Simulation summary

a-SiO₂ with a surface OH coverage of 4.1 per nm², reaction O-H* + Ru(cymene)(chd) → O-Ru(chd)(cymene·H)* (Ru(cymene)(chd) = (1,3-cyclohexadiene)(p-cymene)ruthenium) at a full inhibitor layer of acetic acid (bound by AcOH + OH* → C2H3O2* + H2O; 3.4 per nm²), 10 Pa gas pressure, 1.45 nm² cell / transition-state theory on rev-vdW-DF2//r2SCAN+rVV10 (remark: not checked against measurements; an unconfirmed saddle; one patch of a glass that a learned potential made; the product can fall back, so it assumes a further step that takes 1 s; the slab has a lower form; with estimated vibrations) / log10 of the net rate per site in s⁻¹ at 150 °C, for this reaction in the absence of competing ones: -33.9 / log10 of the net rate per site in s⁻¹ at 250 °C, for this reaction in the absence of competing ones: -30.6 / log10 of the net rate per site in s⁻¹ at 350 °C, for this reaction in the absence of competing ones: -28.3
β-Si₃N₄(0001) surface terminated with 6.0 OH nm⁻² and 6.0 NH nm⁻², reaction O-H* + Ru(EtCp)2 → O-Ru(EtCp)* + EtCpH (Ru(EtCp)2 = bis(ethylcyclopentadienyl)ruthenium) at a full inhibitor layer of (dimethylamino)trimethylsilane (bound by SiMe3(NMe2) + H* → SiC3H9* + C2H7N; 2.0 per nm²), 10 Pa gas pressure, 1.50 nm² cell / transition-state theory on ωB97M-V//r2SCAN+rVV10 (remark: not checked against measurements; an unconfirmed saddle; the slab has a lower form; with estimated vibrations) / log10 of the net rate per site in s⁻¹ at 150 °C, for this reaction in the absence of competing ones: -36.1 / log10 of the net rate per site in s⁻¹ at 250 °C, for this reaction in the absence of competing ones: -29.5 / log10 of the net rate per site in s⁻¹ at 350 °C, for this reaction in the absence of competing ones: -24.9
clean W(110), reaction HfCp(OMe)3 → Hf(OMe)3* + C5H5* (HfCp(OMe)3 = (cyclopentadienyl)trimethoxohafnium), 10 Pa gas pressure, 1.13 nm² cell / transition-state theory on rev-vdW-DF2//r2SCAN+rVV10 (remark: this method missed its lab check on sticking probabilities; the product can fall back, so it assumes a further step that takes 1 s; with estimated vibrations) / log10 of the net rate per site in s⁻¹ at 150 °C, for this reaction in the absence of competing ones: -2.1 / log10 of the net rate per site in s⁻¹ at 250 °C, for this reaction in the absence of competing ones: 0.8 / log10 of the net rate per site in s⁻¹ at 350 °C, for this reaction in the absence of competing ones: 2.3 / log10 of the net rate per site in s⁻¹ at 450 °C, for this reaction in the absence of competing ones: 2.2
clean Ru(0001), reaction Ru(EtCp)2 → C14H17Ru* + H* (by C-H scission; Ru(EtCp)2 = bis(ethylcyclopentadienyl)ruthenium) at a full inhibitor layer of 1,2-ethanedithiol (bound by ethanedithiol → C2H5S2* + ½ H2; 3.2 per nm²), 10 Pa gas pressure, 1.57 nm² cell / transition-state theory on optB88-vdW//r2SCAN+rVV10 (remark: not checked against measurements; assumes that the H is carried off; other bonds change too; the inhibitors move aside, over an unknown barrier; with estimated vibrations) / log10 of the net rate per site in s⁻¹ at 150 °C, for this reaction in the absence of competing ones: -2.6 / log10 of the net rate per site in s⁻¹ at 250 °C, for this reaction in the absence of competing ones: -2.4 / log10 of the net rate per site in s⁻¹ at 350 °C, for this reaction in the absence of competing ones: -2.2
hydroxylated monoclinic ZrO2(-111), with 4.5 bridging OH per nm², reaction [C6H5N]H* + HfCl4 → [C6H5N]HfCl3* + HCl at a full inhibitor layer of aniline (bound by aniline + OH* → C6H6N* + H2O; 2.3 per nm²), 1.33 nm² cell, gas at 10 Pa / transition-state theory on r2SCAN+rVV10 (remark: not checked against measurements; a higher saddle may lie on the way; from a constrained structure, not a true saddle; the true top may be higher; with estimated vibrations) / log10 of the net rate per site in s⁻¹ at 150 °C, for this reaction in the absence of competing ones: 0.0 / log10 of the net rate per site in s⁻¹ at 250 °C, for this reaction in the absence of competing ones: 2.4 / log10 of the net rate per site in s⁻¹ at 350 °C, for this reaction in the absence of competing ones: 2.9
a-Al₂O₃ with a surface OH coverage of 7.2 per nm², reaction C2H5S2* + H* → ethanedithiol at a full inhibitor layer of 1,2-ethanedithiol (bound by ethanedithiol + OH* → C2H5S2* + H2O; 2.7 per nm²), surface cell area 1.11 nm² / transition-state theory on HSE06-D3(BJ)//r2SCAN+rVV10 (remark: r2SCAN+rVV10 missed its lab check on layers' densities and losses; one patch of a glass that a learned potential made; the loss may only thin the layer; the reference surface relaxed to a lower form; the slab has a lower form) / log10 of the net rate per site in s⁻¹ at 150 °C, for this reaction in the absence of competing ones: 4.0 / log10 of the net rate per site in s⁻¹ at 250 °C, for this reaction in the absence of competing ones: 6.6 / log10 of the net rate per site in s⁻¹ at 350 °C, for this reaction in the absence of competing ones: 8.3 / log10 of the net rate per site in s⁻¹ at 450 °C, for this reaction in the absence of competing ones: 9.6
clean Mo(110), reaction [C4H9S]* + MoOF4 → F* + [C4H9S]MoOF3* at a full inhibitor layer of butanethiol (bound by BuSH → C4H9S* + ½ H2; 5.9 per nm²), 10 Pa gas pressure, 1.54 nm² cell / transition-state theory on rev-vdW-DF2//r2SCAN+rVV10 (remark: not checked against measurements; from a constrained structure, not a true saddle; the adsorbed precursor is ionized, so this holds only at about one per cell; the product can fall back, so it assumes a further step that takes 1 s; the top may be a constrained point on the way into the layer; with estimated vibrations) / log10 of the net rate per site in s⁻¹ at 250 °C, for this reaction in the absence of competing ones: -11.2 / log10 of the net rate per site in s⁻¹ at 400 °C, for this reaction in the absence of competing ones: -11.7 / log10 of the net rate per site in s⁻¹ at 550 °C, for this reaction in the absence of competing ones: -12.0
amorphous HfO2 with 6.7 OH per nm², reaction HfCl4 → HfCl3* + Cl* at a full inhibitor layer of 3-hexyne (bound by hexyne + H* → C6H11*; 2.5 per nm²), 1.19 nm² cell, gas at 10 Pa / transition-state theory on ωB97M-V//r2SCAN+rVV10 (remark: not checked against measurements; a lower path may exist; from a constrained structure, not a true saddle; includes a rearrangement of the surface; one patch of a glass that a learned potential made; the product can fall back, so it assumes a further step that takes 1 s; the top may be a constrained point on the way into the layer; with estimated vibrations) / log10 of the net rate per site in s⁻¹ at 150 °C, for this reaction in the absence of competing ones: -10.8 / log10 of the net rate per site in s⁻¹ at 250 °C, for this reaction in the absence of competing ones: -6.5 / log10 of the net rate per site in s⁻¹ at 350 °C, for this reaction in the absence of competing ones: -5.0
bare TiN(100) slab, reaction BuCHCH2 → C6H11* + H* (by C-H scission, on the surface's metal atoms; BuCHCH2 = 1-hexene), 10 Pa gas pressure, 1.16 nm² cell / transition-state theory on r2SCAN+rVV10 (remark: this method missed its lab check on sticking probabilities; assumes that the H is carried off; crowded by its periodic images) / log10 of the net rate per site in s⁻¹ at 150 °C, for this reaction in the absence of competing ones: -4.6 / log10 of the net rate per site in s⁻¹ at 250 °C, for this reaction in the absence of competing ones: -3.9 / log10 of the net rate per site in s⁻¹ at 350 °C, for this reaction in the absence of competing ones: -3.4 / log10 of the net rate per site in s⁻¹ at 450 °C, for this reaction in the absence of competing ones: -3.0